Simulation summary

Crystal & Space group & Method & Result & measured \\
\hline
AlF4NO & Cmcm & r²SCAN+rVV10 & D_calc 2.64 g/cm3; decomposition energy ΔE_d (compound minus competing phases) 20 meV atom⁻¹; energy of cohesion 4.58 eV per atom & - \\
In2AsTe & R-3m & r²SCAN+rVV10 & D_calc 6.97 g/cm3; decomposition energy ΔE_d (compound minus competing phases) 76 meV atom⁻¹; energy of cohesion 3.04 eV per atom; DOS(E_F) 0.20 per eV per atom & - \\
BH2NO & Cc & r2SCAN meta-GGA & D_calc 2.32 g/cm3; decomposition energy ΔE_d (compound minus competing phases) 19 meV atom⁻¹; energy of cohesion 4.92 eV per atom & - \\
Al2O4V & Imma & r²SCAN+U & D_calc 4.17 g/cm3; decomposition energy ΔE_d (compound minus competing phases) 60 meV atom⁻¹ & - \\
HfS3Sn & Cmc2_1 & r²SCAN+rVV10 & D_calc 5.72 g/cm3; decomposition energy ΔE_d (compound minus competing phases) 41 meV atom⁻¹; energy of cohesion 5.14 eV per atom & HfS3Sn (orthorhombic, Pnma): density 5.578 g/cm³ (calculated from X-ray cell) \\
BGa3N2 & P2_1/c & HSE06 hybrid DFT & D_calc 4.53 g/cm3; decomposition energy ΔE_d (compound minus competing phases) 539 meV atom⁻¹ & - \\
Ba4OP2 & Cmce & r2SCAN meta-GGA & D_calc 4.66 g/cm3; decomposition energy ΔE_d (compound minus competing phases) -15 meV atom⁻¹; energy of cohesion 4.23 eV per atom & - \\
PRhS & Pca2_1 & r²SCAN+rVV10 & D_calc 6.11 g/cm3; decomposition energy ΔE_d (compound minus competing phases) -221 meV atom⁻¹; energy of cohesion 5.04 eV per atom & PRhS (pyrite type): density 6.14 g/cm³ (298 K, X-ray density) \\